Within GGA-PBEsol, HfO2 (polar orthorhombic Pca2₁) doped with Sc on 12.5% of the cation sublattice and charge-balanced by vacancies on 3.12% of O sites ((111)-oriented film at 0% epitaxial strain, biaxial, one Hf28Sc4O62 special quasirandom structure, uniform switching through the Pbcm phase, oxygen ions passing through the cation planes) (remark: the same calculation in r2SCAN+rVV10 missed its lab check; real films switch at far lower fields) is found to have an intrinsic coercive field from the path's steepest slope (forward) of 15.6 MV/cm and an intrinsic coercive field from the path's steepest slope (backward) of 16.0 MV/cm.

Within optB88-vdW//rev-vdW-DF2, Mo(PhEt)2 adsorbed on Mo(321) precovered with 9.0 NH per nm² (1.67 nm² cell, PhEt: ethylbenzene) (remark: the same calculation in rev-vdW-DF2 missed its lab check on clean surfaces; an adsorbate's ring lies on the surface, and has nearly left its metal; the search may have missed a lower arrangement of the layer; it binds differently on the clean surface) is found to have a change in adsorption energy from the clean surface (positive if weaker) of 4.64 eV.

An O atom (neighbours Ga at 1.90 Å (which has 4 O), Ga at 1.94 Å (4 O), Zn at 2.11 Å (4 O), In at 2.39 Å (5 O)) in amorphous 1:2:1 indium-gallium-zinc oxide (pristine, quenched model 6, 1 eV broadening, energies calibrated against the measured ZnO peak) was studied in r2SCAN with a full core hole (remark: such values missed their lab check; a learned potential made the glass), where its onset of the O K-edge absorption (where the cross-section reaches 0.25 Mb) equals 532.51 eV, its centroid of the O K-edge absorption (over 528 to 548 eV) equals 538.50 eV, its peak energy of the O K-edge absorption (1st of 2 peaks) equals 534.4 eV and its peak energy of the O K-edge absorption (2nd of 2 peaks) equals 538.5 eV.

Within DD-r2SCAN, the N-H pair (N_Te–H_i) in ZnTe (zinc telluride) in No. 216 (lowest-energy configuration for each charge state) (remark: not checked against measurements) is found to have a lowest principal value of the elastic dipole (positive if it expands the crystal) (charge 0) of -9.4 eV, a middle principal value of the elastic dipole (positive if it expands the crystal) (charge 0) of -9.4 eV and a highest principal value of the elastic dipole (positive if it expands the crystal) (charge 0) of -2.2 eV.

Within PBE0-D3(BJ)//ωB97X-D3(BJ), the gas-phase DEA pathway from TaCl4(NiPr2) to the fragment anion NiPr2⁻ and its neutral counterpart TaCl4 (remark: not checked against measurements) is found to have a thermochemical threshold energy at 0 K of 2.58 eV.

Within r2SCAN on HSE06 geometries, the Ga-Y pair (Ga_Al–Y_Al) in alpha-alumina (spin-1/2 center with charge +1 and roughly C1 symmetry) is found to have a net spin on all the Al atoms of -0.02 electrons, a net spin on all the Ga atoms of 0.00 electrons, a net spin on all the O atoms of 1.02 electrons and a net spin on all the Y atoms of 0.01 electrons.

A Zr atom (in C9H17N2Zr; bonded to 2 N and 5 C, and to Si of the surface) of the adsorbed product of the step Si-H* + ZrCp(NMe2)3 → Si-Zr(C5H5)(NMe2)2* + HNMe2 on H-terminated Si(100)-(2×1) (one H per dimer atom) (areal coverage of 0.85 per square nanometer) was studied in PBEsol ΔSCF on r2SCAN+rVV10 geometries (remark: not checked against measurements; the product may have lower forms; less sure for a transition metal in a compound), where its core-level Zr 3d5/2 binding-energy shift (relative to Zr bonded to 3 N and 5 C in gaseous ZrCp(NMe2)3) equals -0.19 eV.

Within r2SCAN+rVV10, a 6-layer stack of WSe2 in AbA BcB CaC BcB CaC BcB stacking (sites lettered from the bottom, anions in capitals) is found to have a spacing between the facing atomic planes of layers 1 and 2 (from the bottom) of 3.276 Å, a spacing between the facing atomic planes of layers 2 and 3 (from the bottom) of 3.265 Å, a spacing between the facing atomic planes of layers 3 and 4 (from the bottom) of 3.266 Å, a spacing between the facing atomic planes of layers 4 and 5 (from the bottom) of 3.266 Å and a spacing between the facing atomic planes of layers 5 and 6 (from the bottom) of 3.274 Å.

Within r²SCAN, an O atom (bonded to 4 Ga; 3.48 Å from the defect) at interstitial H (charge -1; as H on metal; nearest metals Ga at 1.6 Å, Ga at 2.8 Å, Ga at 2.9 Å, Ga at 3.0 Å and Ga at 3.2 Å) in amorphous-phase Ga2O3 (remark: such values missed their lab check; a learned potential made the glass; usually not the lowest form at this charge; the sign means little, as η is near 1) is found to have a quadrupole coupling C_Q of ¹⁷O of -2.66 MHz and a field-gradient asymmetry η of 0.91.

perovskite CaTiO3 with 1 La and 1 Na both substituting for Ca per 8 formula units (Pm-symmetry configuration, lowest in energy of those found, stress σ = 0, pseudocubic directions with c ≥ b ≥ a) was studied in r2SCAN+rVV10 (remark: this method missed its lab check; the perovskite cell's tilts and polarity may come from its cation order; the cell is polar, so this may be a frozen ferroelectric's response; its force constants are noisier than usual), where its soft-mode frequency along a equals 69 cm-1, its soft-mode frequency along b equals 101 cm-1, its soft-mode frequency along c equals 132 cm-1, its soft-mode share of the ionic permittivity along a equals 0.70, its soft-mode share of the ionic permittivity along b equals 0.29 and its soft-mode share of the ionic permittivity along c equals 0.14.

Within r2SCAN ΔSCF on HSE06 geometries, an O atom (bonded to 4 Hf at 2.06 to 2.65 Å; 2.5 Å from the defect's centre; 5.2 Å into the amorphous HfO2 from the interface) at interstitial H (charge +1; 4.0 Å into the amorphous HfO2 from the interface) in a stack of amorphous HfO2 on an amorphous SiO2 substrate (remark: atoms' shifts narrowly missed their lab check; one small model of the interface; includes a wider rearrangement of the stack) is found to have a core-level O 1s binding-energy shift (relative to the same atom without the defect) of -0.08 eV.

Si on Ga's site next to a vacancy of Ga in zinc-blende GaP in F-43m (in its lowest form at each charge) was studied in r²SCAN (remark: not checked against measurements), where its transition level above valence band (-1/-2) equals 0.66 eV, its pressure coefficient of the transition level's height above the valence band (-1/-2) equals -6 meV/GPa and its pressure coefficient of the transition level's depth below the conduction band (-1/-2) equals -13 meV/GPa.

The band of the Si-O stretch of O bonded to Ga and Si (mixed with the Ga-O stretch of O bonded to Ga and Si; one mode per cell) at the reacting site after the step Ga-O-H* + HfCl4 → Ga-O-HfCl3* + HCl (earlier: GaMe3 binds at O-H and loses Me as CH4, then H2O replaces the grafted group's Me with OH, releasing CH4 (twice)) on hydroxylated α-cristobalite SiO2(101) (single silanols, 4.9 OH/nm²) (1.6 nm² per periodic cell) was studied in GGA-PBEsol (remark: another conformer than in r2SCAN+rVV10; the product may have lower forms), where its mean length of the stretching bonds equals 1.601 Å.

GaN, layered hexagonal, buckling suppressed by constraint, cation-site dopants Zn (16.7%) and Si (16.7%) (film constrained in plane to the (0001) net of the wurtzite phase, equibiaxial strain 0%, alloy modeled by one Ga32Zn8Si8N48 SQS) was studied in LDA (remark: not checked against measurements), where its energy relative to the wurtzite film equals 553.4 meV per formula unit.

Within rev-vdW-DF2, the band of the antisymmetric C-H stretch of CH3 bonded to C (2 modes per cell) at the reacting site after the step EtSH → SEt* + H* (EtSH dissociates at a bond to H) on bare Co(0001) (0.8 nm² cell) (remark: not checked against measurements; the product may have lower forms) is found to have an infrared intensity (per cell, field normal to the surface) of 8.9 km/mol.

Substitutional Na (Na_C) in C (carbon) in No. 227 (spin magnetic moments of 2 and 1 μB in charge states -1 and -2, respectively) was studied in HSE (remark: the spin is unsure; such values missed their lab check), where its relaxation energy (charge -1, from the geometry of charge -2) equals 0.10 eV, its Huang Rhys factor (charge -1, from the geometry of charge -2) equals 2.5, its effective phonon energy (charge -1, along the -1/-2 configuration coordinate) equals 39 meV, its relaxation energy (charge -2, from the geometry of charge -1) equals 0.10 eV, its Huang Rhys factor (charge -2, from the geometry of charge -1) equals 2.5 and its effective phonon energy (charge -2, along the -1/-2 configuration coordinate) equals 39 meV.

Within r²SCAN, an In atom (bonded to 5 O; to 6 O without the defect; 2.09 Å from the defect) at an O vacancy with one H 2.8 Å away (charge -1; as H on metal; the missing O was bonded to 2 In, 1 Ga and 1 Zn; the metals nearest to the vacant site are In at 1.5 Å, In at 2.1 Å, Zn at 2.2 Å, Ga at 2.2 Å and Ga at 3.4 Å) in amorphous 3:1:2 indium-gallium-zinc oxide (remark: not checked against measurements; a learned potential made the glass; metals trap two of the electrons, and in HSE06 such forms are almost never as stable as charge +1; without the cell's charged background, about 0.2 eV higher per unit of positive charge; with the core hole its sign may differ) is found to have an initial-state In 1s binding-energy shift (relative to its element's mean in the defect-free film) of 0.10 eV and an initial-state In 1s binding-energy shift (relative to the same atom without the defect) of 0.34 eV.

the H3PO4-aided aqueous reaction of water with the SiO2 model cluster SiF3-OSi(OH)F2 that breaks the Si–O bond (3 extra explicit H2O, [etchant] = 1 M, associative pathway) was studied in LC-ωPBE-D3(BJ)/SMD//B3LYP-D4 (remark: this method missed its lab check; in ωB97M-V/SMD it lies below a neighboring minimum, so is no barrier from that side), where its Gibbs energy of the third transition state relative to the separated reactants (H transfer, 25 °C) equals 26.8 kJ/mol.

Within RPBE on r2SCAN geometries, vacancy-mediated Ti diffusion in Ta2C (tantalum hemicarbide) in No. 164 (substituting for Ta, as a complex with a vacant Ta site) (remark: the same calculation in r2SCAN missed its lab check) is found to have an activation energy of diffusion at a fixed vacancy concentration of 3.13 eV.

Within HSE, Pt substituting for Hf (Pt_Hf) in HfZrO4 (HZO) in No. 7 (polar orthorhombic phase, alternating Hf/Zr (001) layers, charge state +1, S = 1/2, approximately C1 symmetry) is found to have a net spin on all the Hf atoms of 0.00 electrons, a net spin on all the O atoms of 0.73 electrons, a net spin on all the Pt atoms of 0.28 electrons and a net spin on all the Zr atoms of -0.01 electrons.

Within r²SCAN, a Ga atom (bonded to 4 O at 1.80 to 1.91 Å) (the higher in coupling of 2 such) in amorphous 2:3:1 indium-gallium-zinc oxide (pristine structure from quench run 4) (remark: such values missed their lab check; a learned potential made the glass) is found to have a quadrupole coupling C_Q of ⁷¹Ga of -11.6 MHz and a field-gradient asymmetry η of 0.48.

the product complex of the gas-phase ligand exchange In(CH3)3 + Al(N(CH3)2)3 → In(N(CH3)2)(CH3)2 + Al(N(CH3)2)2(CH3) (singlet state) was studied in PW6B95-D3(BJ)//ωB97X-D3(BJ) (remark: not checked against measurements), where its enthalpy at 298 K relative to the separated reactants equals -173.9 kJ/mol.

Within r²SCAN, an extra Ag atom in organosilicate glass (SiCOH) with one methyl group to each Si (charge +1, mean over cells' lowest sites) (remark: this method missed its lab check; the glass is a bond-switching model) is found to have a distance from Ag to its nearest atom of 2.26 Å.

Re_5/ML-WS2 (ML = monolayer) (best structure from the search, no reaction with the substrate) was studied in r2SCAN+rVV10 (remark: this method missed its lab check), where its energy per atom relative to the bulk metal equals 3.62 eV and its binding energy per atom against free atoms (positive if bound) equals 4.34 eV.

Within HSE06 at r2SCAN's lattice, C on P's site next to Si on In's site in zinc-blende InP in F-43m (charge 0, C3v symmetry, local vibrational mode: the highest of 6 found about its light atoms, shared by the defect's Si and C) (remark: further local modes may be missing) is found to have a harmonic wavenumber (64-site cell, one k-point) of 669 cm-1.

Within rev-vdW-DF2//r2SCAN+rVV10, the etch step (*N)SiF3 + COF2(g) → *N(COF) + SiF4(g) (COF2 breaking the last Si-N back bond; once the site has reacted with 2 HF; the site also has a dative bond) on NH2/NH-terminated β-Si3N4(0001) (6.0 NH2/nm², 6.0 NH/nm²) (A_cell = 1.50 nm²) (remark: not checked against measurements; the reference surface relaxed to a lower form) is found to have an adsorption energy before reaction (negative if bound) of -0.35 eV and a reaction energy (from the separated reactants to the separated products, at the best site found) of -1.11 eV.

the reaction Ru(acac)3* → Ru(acac)2* + acac* on Al/Ru-terminated RuAl(110) (acac: acetylacetonate) was studied in r2SCAN+rVV10//rev-vdW-DF2 (remark: the same calculation in rev-vdW-DF2 missed its lab check; the slab's lower magnetic state isn't used), where its activation barrier from the adsorbed reactant equals 0.37 eV and its energy of the transition state relative to the gas-phase reactant equals -4.04 eV.

gaseous Pt(vtms)(CO)2 (name: dicarbonyl(vinyltrimethylsilane)platinum) was studied in binary-encounter-Bethe (BEB) theory on G0W0 levels//ωB97X-D3(BJ) (remark: not checked against measurements), where its peak total electron-impact ionization cross section equals 31.6 Å² and its electron energy at the peak of the ionization cross section equals 74 eV.

Au substituting for Zr (Au_Zr) in baddeleyite (zirconia) (charge +1, atom: O with 1 Au at 1.98 Å and 2 Zr at 2.12 to 2.15 Å, 2.0 Å from the defect) was studied in PBEsol ΔSCF on r2SCAN geometries (remark: such values missed their lab check; less sure, as charge may have moved towards the hole), where its core-level O 1s binding-energy shift (relative to the same site in the perfect crystal) equals 0.93 eV and its core-level O 1s binding-energy shift (relative to the mean over O's sites in the perfect crystal) equals 0.71 eV.

Within HSE06 on r2SCAN geometries, an O atom (bonded to 2 Ga and 1 Zn; 3.06 Å from the defect) at an O vacancy (charge +2; the missing O was bonded to 2 In, 1 Ga and 1 Zn; nearest metals In at 2.5 Å, Zn at 2.5 Å, In at 2.6 Å, Ga at 3.1 Å and Ga at 3.1 Å) in amorphous 3:2:1 indium-gallium-zinc oxide (remark: such values missed their lab check; a learned potential made the glass) is found to have a quadrupole coupling C_Q of ¹⁷O of 5.70 MHz.

Within r²SCAN, a Ga atom (bonded to 4 O; 3.88 Å from the defect) at interstitial H (charge -1; as a hydroxyl; nearest metals Zn at 2.5 Å, Ga at 2.7 Å, In at 2.7 Å, Zn at 2.7 Å and In at 2.9 Å) in amorphous 3:1:1 indium-gallium-zinc oxide (remark: such values missed their lab check; a learned potential made the glass; it may ionize in a larger cell; metals trap two of the electrons, and in HSE06 such forms are almost never as stable as charge +1) is found to have a quadrupole coupling C_Q of ⁷¹Ga of -12.9 MHz and a field-gradient asymmetry η of 0.89.

Within binary-encounter-Bethe (BEB) theory on G0W0 levels//ωB97X-D3(BJ), gaseous SnMe(OH)3 (name: trihydroxo(methyl)tin) (remark: not checked against measurements) is found to have a total electron-impact ionization cross section at 100 eV of 12.5 Å², a total electron-impact ionization cross section at 200 eV of 10.3 Å², a total electron-impact ionization cross section at 500 eV of 6.20 Å² and a total electron-impact ionization cross section at 1000 eV of 3.80 Å².